DFT results

r²SCAN gives L12 TiIr₃ a computed bandgap energy of 0.00 eV. r²SCAN gives Li₂MgC (space group No. 194) a mean atomic volume of 11.4 Å3/atom. vdW-DF-cx predicts that Ca₃S₂Br₂ (space group No. 166) has a mean atomic volume of 26.4 Å3/atom. r2SCAN+rVV10 predicts that α-rubidium telluride (space group No. 62) has a mean atomic volume of 45.0 Å3/atom. r²SCAN predicts that LiTa₂S₄ (space group No. 164) has a magnetization M of 0.00 μ_B/atom. HSE06 gives α-selenium(IV) oxide a computed bandgap energy of 5.07 eV. r²SCAN predicts that orthorhombic thallium pertechnetate (space group No. 62) has a computed bandgap energy of 2.86 eV. r2SCAN+rVV10 predicts that La2YMnO6 (space group P21/c) has a heat of formation of -3.42 eV per atom.